gas-phase dissociation HfCl2(OEt) → HfCl2 + OEt by CCSD(T)//ωB97X-D3(BJ) (remark: not checked against measurements; spin-contaminated; a structure keeps a stray imaginary mode) => bond cleavage energy at 0 K 5.29 eV
Be–K pair (neutral atoms, isolated), head-on approach along the lowest potential curve found, at the stated c.m. energy by scalar-relativistic Hartree-Fock (remark: not checked against measurements) => minimum approach distance at an energy of 1 eV 2.505 Å, minimum approach distance at an energy of 3 eV 1.961 Å, minimum approach distance at an energy of 10 eV 1.345 Å, minimum approach distance at an energy of 30 eV 1.022 Å, minimum approach distance at an energy of 100 eV 0.713 Å, minimum approach distance at an energy of 300 eV 0.4591 Å
monoclinic hafnium dioxide, Si_Hf-O_i, charge -2, at a 3-fold site of O, C1 symmetry, local vibrational mode: the 2nd highest of 3 by DFT-r2SCAN (remark: its lab check passed, but had no case like this) => isotopic shift Δν in the harmonic approximation (³⁰Si relative to ²⁸Si at the Si atom of the defect) -8.4 cm^-1
CH3F/RhSi(011) (MnP-type, Si-terminated, axes b < a < c) by detailed balance with unit sticking on rev-vdW-DF2 (remark: this method missed its lab check on binding energies) => base-10 logarithm of the desorption rate constant in s⁻¹ at 200 °C 11.8, base-10 logarithm of the desorption rate constant in s⁻¹ at 300 °C 12.1, base-10 logarithm of the desorption rate constant in s⁻¹ at 400 °C 12.4
8-formula-unit perovskite CaTiO3 cell containing 1 Al and 1 Nb in place of Ti atoms, most stable configuration found, fully relaxed, P-1 symmetry, pseudocubic a ≤ b ≤ c by DFT (LDA) (remark: the same calculation in PBEsol on the r2SCAN+rVV10 structure missed its lab check) => high-frequency dielectric constant along a 5.89, optical dielectric constant along the b axis 5.89, ε^∞_cc 5.88
gas-phase reaction TiCl(OiPr)3 → TiCl(OiPr)2 + OiPr by CCSD(T)//PBE0-D3(BJ) (remark: not checked against measurements) => bond dissociation enthalpy at 298 K 419.3 kJ mol⁻¹
PH3 adsorbate on the (101) surface of α-cristobalite SiO2 with a single silanol coverage of 4.9 per nm², coverage 0.61 × 10¹⁴ cm⁻², molecular state by RPA+rSE@PBEsol//r²SCAN+rVV10 (remark: not checked against measurements) => adsorption energy E_ads (negative = exothermic) -0.30 eV
cristobalite-like GeSe2 (space group I-42d), Ga on Ge's site by r²SCAN+rVV10 => closest gallium–selenium distance, charge state +1 2.30 Å, off-center displacement of Ga (charge state +1) 0.80 Å, closest gallium–selenium distance, charge state 0 2.38 Å, off-center displacement of Ga (charge state 0) 0.16 Å, closest gallium–selenium distance, charge state -1 2.40 Å, off-center displacement of Ga (charge state -1) 0.01 Å
orthorhombic germanium monoselenide, Ni_Ge center, Δμi = 0 for all elements, relative to the elemental phases by rev-vdW-DF2 with HSE06 band edges (remark: not checked against measurements) => formation energy with the Fermi level at midgap 1.03 eV, equilibrium charge state for a mid-gap Fermi level -2 e
4H-carborundum, Si_C center, 4H polytype, charge +1, spin 1/2, on the quasi-cubic site of C, about C1 symmetry, nucleus: C with 4 Si at 1.85 to 1.90 Å, 3.18 Å from the atom with the most spin by DFT-HSE06 => A(¹³C) principal value (smallest in magnitude) 0.45 MHz, ¹³C hyperfine principal value A2 (intermediate in magnitude) 0.83 MHz, ¹³C hyperfine principal value Azz (largest in magnitude) 11.7 MHz, core-polarization contribution to the ¹³C isotropic hyperfine coupling constant -3.93 MHz
indium gallium zinc oxide (space group P2/m), F_O center, row-type Ga/Zn order, net charge +1, at the O position 1.98 Å from 1 Zn and between 2.15 and 2.17 Å from 3 In by DFT-r2SCAN (remark: such values missed their lab check) => O 1s BE(defective) − BE(pristine), initial state only, 2-atom mean for the lower-valued of 2 kinds of site at 2.8 Å from the defect centre 0.53 eV, O 1s BE shift vs. defect-free bulk in the initial-state approximation (single atom 2.8 Å from the defect centre, higher-valued of 2 environments at this distance) 0.59 eV, initial-state shift in O 1s core-electron binding energy (ΔCEBE) from its perfect-crystal value, for a single atom 2.9 Å from the defect center 0.34 eV, initial-state O 1s core-level shift (CLS) in binding energy vs. pristine bulk, mean over 2 atoms 3.0 Å from the defect centre 0.29 eV, initial-state O 1s core-level shift (CLS) in binding energy vs. pristine bulk, mean over 5 atoms 3.3 Å from the defect centre 0.34 eV, initial-state shift in O 1s core-electron binding energy (ΔCEBE) from its perfect-crystal value, for a single atom 4.3 Å from the defect center 0.48 eV
amorphous In-Ga oxide (In:Ga = 1:1), O atom (neighbours Ga at 1.87 Å (which has 4 O), In at 2.10 Å (6 O), In at 2.11 Å (6 O); H at 2.11 Å; 2.11 Å from the defect) at interstitial H (charge 0; as H on metal; nearest metals Ga at 1.9 Å, Ga at 2.5 Å, In at 2.7 Å, Ga at 2.7 Å and In at 2.7 Å) by DFT-r2SCAN (remark: a learned potential made the glass; this form is never the stable one in HSE06) => s-projected atomic spin population (PAW sphere) 0.005 electrons, atomic p spin population (PAW sphere) 0.148 electrons
gas-phase dissociative attachment (e + GaH(OH) → OH⁻ + GaH) by PBE0-D3(BJ)//ωB97X-D3(BJ) (remark: not checked against measurements) => thermochemical threshold at 0 K 1.33 eV
Ti-doped polar orthorhombic HfO2 (Pca2₁) with Ti on 12.5% of cation sites, fully relaxed, one Hf28Ti4O64 SQS, lowest unconstrained polarization switching pathway found for 32 f.u. by HSE06 on r²SCAN+rVV10 geometries (remark: the saddle is unconfirmed) => calculated bandgap energy (at the transition state) 5.12 eV
solid Os3(C5HF6N2)(CO)10H (C5HF6N2 has SMILES FC(F)(F)c1cc(C(F)(F)F)[n-]n1), 4 formula units per primitive cell of the P21/c molecular crystal by PBE0-D4//rev-vdW-DF2 (remark: the same calculation in rev-vdW-DF2 missed its lab check on differences between like compounds) => vibrationless sublimation energy Δ_subE at 0 K 124.4 kJ mol⁻¹, subl. enthalpy (298 K, ΔE_static − 2RT approximation) 119.5 kJ mol⁻¹, D4 dispersion contribution to the static sublimation energy 149.9 kJ mol⁻¹
Zn5Rb2Sb4 (space group Cmcm), geometry optimized at the r²SCAN level, axis convention b < a < c by r²SCAN+SOC + Boltzmann transport with a constant mean free path (remark: the same calculation in r2SCAN missed its lab check; without dispersion, so weakly bound layers or chains may lie too far apart; its Fermi surface is small, so slight doping could change this greatly; it has a gap, or nearly one, in some functional, so may be no metal; a component's sign depends on the scattering that is assumed; so anisotropic that a polycrystal's value can lie far from the mean) => ordinary Hall coefficient R0 at 295 K in a weak field parallel to a (negative for electron-like carriers) -38.1 ×10⁻¹⁰ m³/C, ordinary low-field Hall coefficient RH for B ∥ b at 295 K (negative for electrons) -201 ×10⁻¹⁰ m³/C, low-field ordinary RH (295 K, H ∥ c) 155 ×10⁻¹⁰ m³/C, ordinary RH at 295 K (low-field limit, directional average, negative if electron-like) -28.2 ×10⁻¹⁰ m³/C